Simulation summary

Q: What does GGA-PBEsol give for Nb2SnO6 (C2/c)?
A: The formation energy is -2.44 eV per atom.